Gd₂W₂O₉ in P2₁/c | r²SCAN | largest spin magnetic moment in an atom-centered sphere: 6.87 Bohr magnetons | average spin splitting in the highest 1 eV of occupied states: 0.007 eV | avg. spin splitting (CBM to CBM + 1 eV): 0.007 eV